Computed values

1. intermetallic SrAu4Zn (space group No. 12): r²SCAN real part of the dielectric function at 633 nm -14, ε_2 at 633 nm 14
2. CuHfSnS4 (copper hafnium tin sulfide) (space group No. 74): r²SCAN real part of the dielectric function at 633 nm 7.5, ε_2 at 633 nm 9.2
3. intermetallic EuCu2Ga3 (space group No. 191): r²SCAN real part of the dielectric function at 633 nm -12, ε_2 at 633 nm 27
4. intermetallic HfNb2Mo (space group No. 123): r²SCAN real part of the dielectric function at 633 nm -2.8, ε_2 at 633 nm 28